Computed values

Within DFT-r2SCAN, GaRh2O6 [P42/mnm] is found to have a gallium 4s occupation number per atom of 0.5, a Ga 4s-band center vs. EF (occupied states) of -6.63 eV, a gallium 4p occupation number per atom of 0.7, a Ga 4p-band center vs. EF (occupied states) of -4.98 eV, a rhodium 4d occupation number per atom of 6.8 and a Rh 4d-band center vs. EF (occupied states) of -3.56 eV.
Mg4RhIrSn2 [P-6m2] was studied in DFT-r2SCAN, where its Bader volume averaged over Mg sites equals 6.7 Å3, its Bader volume averaged over Rh sites equals 34.8 Å3, its Bader volume averaged over Ir sites equals 38.3 Å3 and its Bader volume averaged over Sn sites equals 26.8 Å3.
Within DFT-r2SCAN, Y3PdGa12 [P4/mmm] is found to have an yttrium 4d occupation number per atom of 2.4, an Y 4d-band center vs. EF (occupied states) of -2.67 eV, a palladium 4d occupation number per atom of 9.3, a Pd 4d-band center vs. EF (occupied states) of -3.55 eV, a gallium 4s occupation number per atom of 1.1 and a Ga 4s-band center vs. EF (occupied states) of -6.08 eV.
CaY2MoO6 [P1] was studied in DFT-HSE06, where its theoretical E_gap equals 2.03 eV.
Within DFT-r2SCAN, Sr3Zn2Ga2 [C2/m] is found to have a plasma frequency ωp of 3.02 eV, a Fermi velocity vF (rms) of 3.96 ×10⁵ m/s, a figure of merit ρ0λ of 23.2 ×10⁻¹⁶ Ω m², a lowest Drude plasma frequency of 1.97 eV, a maximum plasma frequency of 3.51 eV and a ρλ along the most favorable axis of 16.8 ×10⁻¹⁶ Ω m².
Within DFT-r2SCAN, SrAg6Al6 [Immm] is found to have an atomic volume of 18.0 Å^3/atom.
Within DFT-r2SCAN, YPt2Al [Pnma] is found to have a resistivity–mean free path product along the worst axis of 27.5 ×10⁻¹⁶ Ω m².
Within DFT-r2SCAN, Zr4AgZn [P4/mmm] is found to have a Fermi-level DOS projected onto Zr 4d orbitals (per eV per Zr atom) of 0.86, a Fermi-level DOS projected onto Ag 4d orbitals (per eV per Ag atom) of 0.044 and a Fermi-level DOS projected onto Zn 3d orbitals (per eV per Zn atom) of 0.016.